ilmenite cadmium titanate, (0001) slab, atoms: as cut, against: CdTe
functional: band alignment (HSE06, as a correction to r²SCAN+rVV10)
E<sub>CBM</sub> − E<sub>CBM</sub>(CdTe) at the HSE06 level: 4.05 eV
HSE06 VBO for holes coming from CdTe: -0.98 eV
HSE06 limiting barrier height for carriers from CdTe: -0.98 eV

rhombohedral ScAl(BO<sub>3</sub>)<sub>2</sub> [R-3, rhombohedral], (10-14) slab, against: CdTe
functional: band alignment (HSE06, as a correction to r²SCAN+rVV10)
E<sub>CBM</sub> − E<sub>CBM</sub>(CdTe) at the HSE06 level: 1.95 eV
HSE06 VBO for holes coming from CdTe: 2.95 eV
HSE06 limiting barrier height for carriers from CdTe: 1.95 eV

ε-indium(III) sulfide, (01-12) slab, against: CdTe
functional: band alignment (HSE06, as a correction to r²SCAN+rVV10)
E<sub>CBM</sub> − E<sub>CBM</sub>(CdTe) at the HSE06 level: -1.10 eV
HSE06 VBO for holes coming from CdTe: 1.01 eV
HSE06 limiting barrier height for carriers from CdTe: -1.10 eV

half-Heusler TiPtSn, (110) slab, against: CdTe
functional: band alignment (HSE06, as a correction to r²SCAN+rVV10)
E<sub>CBM</sub> − E<sub>CBM</sub>(CdTe) at the HSE06 level: 0.61 eV
HSE06 VBO for holes coming from CdTe: -0.87 eV
HSE06 limiting barrier height for carriers from CdTe: -0.87 eV

mercury beryllium telluride HgBeTe2 [I-42d, No. 122], (1 1 0) slab, against: CdTe
functional: band alignment (HSE06, as a correction to r²SCAN+rVV10)
E<sub>CBM</sub> − E<sub>CBM</sub>(CdTe) at the HSE06 level: 0.64 eV
HSE06 VBO for holes coming from CdTe: -0.33 eV
HSE06 limiting barrier height for carriers from CdTe: -0.33 eV